DFT results

scalar-relativistic r2SCAN predicts that a single gas-phase pair of neutral He and Cs atoms (lowest electronic state found, spin-unrestricted) has a ⟨S²⟩ at 0.8 Å of 0.76, a ⟨S²⟩ at 0.9 Å of 0.75, a ⟨S²⟩ at 1 Å of 0.75, a ⟨S²⟩ at 1.1 Å of 0.75, a ⟨S²⟩ at 1.2 Å of 0.75 and a ⟨S²⟩ at 1.3 Å of 0.75.

transition-state theory on r2SCAN+rVV10 predicts that the reaction Si-CH3 + CH3OH → Si-OCH3 + CH4 of one molecule with one Si-CH3 bond in amorphous SiCN:H with a hydrogen content of 39 at.% (simulation cell Si36N22C28H54) (at one 1.87 Å bond picked for a low transition state, with the attacked Si bonded to 2 N and 2 C, and the leaving C to 3 H and 1 Si at angles of 109°, 110° and 114° to the bond) (remark: not checked against measurements; the glass is a bond-switching model; may be several orders of magnitude too high; no tunnelling or back reaction) has a base-10 logarithm of the unimolecular rate constant in s⁻¹ for reaction of the pre-reactive complex at 25 °C of -13.0 and a log10 per-bond rate (s⁻¹, equilibrated with 1 bar of gas, 25 °C) of -16.3.